DFT results

crystal	system	theory	remark	ΔE_seg vs. mid-slab site (< 0 if segregation is favored) [eV per Al]
unsupported 6-cation-layer (100) slab cleaved from ferroelectric o-ZrO₂ (Pca21)	polar axis c, 1×2 cell, bare, doped with 1 Al for Zr and 1 F for O per 51 Å² cell, dopants in the outermost cation layer	r2SCAN on r2SCAN+rVV10 geometries	the same calculation in r2SCAN+rVV10 missed its lab check; the doped film is only metastable; the doped film is only metastable with the dopants in the middle	-1.366